{"compound": "AuSe₆Cl₂", "space_group": "P1̄", "method": "r2SCAN+rVV10", "volume [Å³/atom]": 26.3}
{"compound": "LaIr2Zn2", "space_group": "P4/mmm", "method": "r2SCAN", "electrons per atom (filled shells, La 5d)": 2.2, "band centre from the Fermi level (filled shells, La 5d) [eV]": -2.95, "electrons per atom (filled shells, La 4f)": 0.2, "band centre from the Fermi level (filled shells, La 4f) [eV]": -2.03, "electrons per atom (filled shells, Ir 5d)": 8.3, "band centre from the Fermi level (filled shells, Ir 5d) [eV]": -2.54}
{"compound": "SrAuTeO6", "space_group": "C2", "method": "r2SCAN", "elastic constant (C44) [GPa]": 39.1, "elastic constant (C55) [GPa]": 40.6, "elastic constant (C66) [GPa]": 40.0, "elastic constant (C15) [GPa]": 11.0, "elastic constant (C25) [GPa]": -14.7, "elastic constant (C35) [GPa]": 0.7}
{"compound": "HfV2Mo", "space_group": "Immm", "method": "r2SCAN", "states at Fermi level with spin-orbit coupling [per eV per atom]": 1.03}
{"compound": "β-MnTe₂O₅", "method": "r2SCAN+U", "elastic constant (C11) [GPa]": 96.2, "elastic constant (C12) [GPa]": 34.0, "elastic constant (C13) [GPa]": 54.8, "elastic constant (C22) [GPa]": 103, "elastic constant (C23) [GPa]": 38.1, "elastic constant (C33) [GPa]": 83.0}
{"compound": "LuAg₄", "space_group": "I4/m", "method": "r2SCAN", "energy of formation [eV/atom]": -0.20}
{"compound": "PdAu₆In", "space_group": "Amm2", "method": "r2SCAN", "computed band gap [eV]": 0.00}
{"compound": "Rb₂HgSnTe₄", "space_group": "I4̄2m", "method": "r2SCAN + spin-orbit coupling", "valence spin splitting [meV]": 0.00, "conduction spin splitting [meV]": 0.00, "conduction spin splitting coefficient α [eV Å]": 0.20}
{"compound": "NaSn3SbTe5", "space_group": "R3m", "method": "r2SCAN+rVV10", "electron mass (in the ab plane) [m_e]": 0.19, "electron mass (along c) [m_e]": 0.95}
{"compound": "Au5Sn4Sb", "space_group": "R-3m", "method": "r2SCAN", "computed band gap with spin-orbit coupling [eV]": 0.00}
{"compound": "Rb₂Sc₂Sb₂O", "space_group": "I4/mmm", "method": "r2SCAN+rVV10", "volume [Å³/atom]": 27.2}
{"compound": "Rb₅(HF₂)F₄·2H₂O", "space_group": "Pccn", "method": "r2SCAN shifted to the HSE06 gap", "refractive index at 589 nm (along a)": 1.43, "refractive index at 589 nm (along b)": 1.44, "refractive index at 589 nm (along c)": 1.44}
{"compound": "Ba₄Pd", "space_group": "P2/m", "method": "r2SCAN+rVV10", "elastic constant (C11) [GPa]": 21.9, "elastic constant (C12) [GPa]": 6.9, "elastic constant (C13) [GPa]": 2.2, "elastic constant (C22) [GPa]": 24.4, "elastic constant (C23) [GPa]": 9.0, "elastic constant (C33) [GPa]": 20.0}
{"compound": "AgV(SO₄)₂", "space_group": "R3̄", "method": "r2SCAN+U", "elastic constant (C11) [GPa]": 109, "elastic constant (C12) [GPa]": 37.0, "elastic constant (C13) [GPa]": 29.0, "elastic constant (C33) [GPa]": 40.8, "elastic constant (C44) [GPa]": 31.0, "elastic constant (C14) [GPa]": 1.2}
{"compound": "Hf₃Zr₅N₂", "space_group": "Ibam", "method": "r2SCAN", "permittivity at 633 nm (ε1)": -4.2, "permittivity at 633 nm (ε2)": 17}
{"compound": "BaAu₂Si", "space_group": "Pm", "method": "r2SCAN", "mean interband ε2 from 800 to 2500 nm": 18}
{"compound": "Sr₂NpO₄", "space_group": "Pbam", "method": "r2SCAN", "site moments (Np) [μB]": 2.56}
{"compound": "Pd₂RhSi", "space_group": "Fmmm", "method": "r2SCAN", "computed band gap [eV]": 0.00}
{"compound": "HfVMn₂", "space_group": "Fm3̄m", "method": "r2SCAN", "net moment [μB/atom]": 0.68}
{"compound": "Yb₄AmO(BO₃)₃", "space_group": "Cm", "method": "r2SCAN", "states at the Fermi level per eV per atom of its element (Yb 5d)": 0.024, "states at the Fermi level per eV per atom of its element (Yb 4f)": 3.54, "states at the Fermi level per eV per atom of its element (Am 6d)": 0.056, "states at the Fermi level per eV per atom of its element (Am 5f)": 1.40, "states at the Fermi level per eV per atom of its element (B 2p)": 0.012, "states at the Fermi level per eV per atom of its element (O 2p)": 0.030}
{"compound": "Mo9Se11", "space_group": "P63/m", "method": "r2SCAN", "elastic constant (C11) [GPa]": 41.5, "elastic constant (C12) [GPa]": 23.1, "elastic constant (C13) [GPa]": 30.2, "elastic constant (C33) [GPa]": 118, "elastic constant (C44) [GPa]": 21.9}
{"compound": "Cu2AgAu", "space_group": "Cm", "method": "r2SCAN", "states at Fermi level with spin-orbit coupling [per eV per atom]": 0.29}
{"compound": "Lu₂CBr₂", "space_group": "P3̄m1", "method": "r2SCAN+rVV10", "mean electron mass [m_e]": 0.47}
{"compound": "Yb₂Sn₂O₇", "space_group": "Fd3̄m", "method": "r2SCAN", "effective density of valence states at 300 K [per cm³]": 9.1e+20, "distance to the next valence band of its spin [eV]": 0.00, "distance to the valence top of the other spin [eV]": 0.16}
{"compound": "Mn₂TeSe₃", "space_group": "Pm", "method": "r2SCAN+rVV10", "resistivity times mean free path along worst axis [×10⁻¹⁶ Ω m²]": 30.5, "spin polarisation of current [%]": 72}
{"compound": "Y₂CTe", "space_group": "P6₃/mmc", "method": "r2SCAN", "colour CIELAB (L*)": 69, "colour CIELAB (a*)": -9, "colour CIELAB (b*)": 15, "colour CIELAB (C*)": 17}
{"compound": "SrScSb", "space_group": "P4/nmm", "method": "r2SCAN+rVV10", "field gradient Vzz (Sr) [×10²¹ V/m²]": -0.62, "field gradient's asymmetry (Sr)": 0.00, "quadrupole coupling size (Sr) [MHz]": 4.61, "highest NQR line (Sr) [MHz]": 0.768, "field gradient Vzz (Sc) [×10²¹ V/m²]": 1.29, "field gradient's asymmetry (Sc)": 0.00}
{"compound": "LaRhGa₂", "space_group": "P2₁/m", "method": "r2SCAN", "field gradient Vzz (La) [×10²¹ V/m²]": 9.26, "field gradient's asymmetry (La)": 0.09, "quadrupole coupling size (La) [MHz]": 46.1, "highest NQR line (La) [MHz]": 9.87, "field gradient Vzz (Rh) [×10²¹ V/m²]": 13.4, "field gradient's asymmetry (Rh)": 0.26}
{"compound": "Li₃ErY₂Te₆", "space_group": "C2/m", "method": "r2SCAN+rVV10", "electron mass (along a) [m_e]": 0.37, "electron mass (along b) [m_e]": 0.37, "electron mass (normal to the ab plane) [m_e]": 0.50}
{"compound": "Bi2RhS4Cl", "space_group": "C2/m", "method": "r2SCAN+rVV10", "electron mass (at 13° from [101]) [m_e]": 0.26, "electron mass (along b) [m_e]": 0.46, "electron mass (at 3° from [10−1]) [m_e]": 0.48}
{"compound": "Bi₂ZnZrO₆", "space_group": "R3", "method": "r2SCAN", "distance to the next valence band [eV]": 0.05}
{"compound": "Y₂Ni₃PdGa₄", "space_group": "P4̄m2", "method": "r2SCAN", "electrons per atom (filled shells, Ga 4s)": 1.2, "band centre from the Fermi level (filled shells, Ga 4s) [eV]": -6.79, "electrons per atom (filled shells, Ga 4p)": 2.4, "band centre from the Fermi level (filled shells, Ga 4p) [eV]": -2.95}